Computed values

Q: What does r2SCAN give for C5FeSe5 (C2/c) (-1% biaxial strain in the (100) plane)?
A: The electron effective mass is 3.00 m_0.

Q: What does r2SCAN give for orthorhombic Al4CO4 (aluminium tetraoxycarbide) (Cmc21) (biaxially strained by -1% in the (001) plane)?
A: The electron effective mass is 0.40 m_0.

Q: What does mBJ give for rhombohedral CsIO3 (caesium iodate) (R3m) (biaxially strained by -1.6% in the (0001) plane)?
A: The electron effective mass is 0.61 m_0.

Q: What does HSE06+D3 give for triclinic C6H5BrN2 (P-1) (at p = 2 GPa) (remark: doubtful)?
A: The electron effective mass is 3.75 m_0.

Task: estimate the HSE06+D3(BJ) result for triclinic WSBr4 (tungsten sulfide tetrabromide) (P-1).
Answer: electron effective mass 3.70 m_0

Task: estimate the PBEsol result for wurtz-stannite AgCd2GaS4 (under uniaxial strain of -3.6% in the [001] direction, other dimensions fixed).
Answer: electron effective mass 0.13 m_0

Task: estimate the LDA result for orthorhombic C2Cl4N3P (Cmcm) (at p = 1.5 GPa) (remark: doubtful).
Answer: electron effective mass 2.42 m_0

Q: What does MS2 give for Zn2SSe (Cm) (-0.5% uniaxial strain along [100])?
A: The electron effective mass is 0.16 m_0.

Q: What does r2SCAN+rVV10 give for molybdic oxide-II (+1.5% [100]/[010] shear strain) (remark: doubtful: two programs disagree under rev-vdW-DF2)?
A: The electron effective mass is 1.07 m_0.

Q: What does LAK give for K5LiSbAs (R3m)?
A: The electron effective mass is 0.18 m_0.

Task: estimate the HSE06 result for monoclinic PbSn5Te6 (C2/m) (remark: doubtful).
Answer: electron effective mass 0.12 m_0

Task: estimate the PBEsol result for tetragonal Cs2SnCl2At2 (I4/mmm) (at p = 2 GPa).
Answer: electron effective mass 0.20 m_0